Computed values

- α-cristobalite SiO2(101) with 4.9 single silanols per nm², reaction O-VO(OiPr)2* + H → O-VO(OiPr)(OCMe2)* + H2 (hydrogen abstraction by a radical; following O-H* + VO(OiPr)3 → O-VO(OiPr)2* + iPrOH; the grafted V is bonded to one O of the surface), 1.63 nm² cell: ωB97M-V//r2SCAN+rVV10 (remark: not checked against measurements) activation barrier from the adsorbed state 0.12 eV, E_TS − E(separated reactants) 0.27 eV, ΔE‡_rev (adsorbed products) 2.14 eV, max(E_j − E_i) over all states i and later states j of the reaction path, including the desorbed state 0.27 eV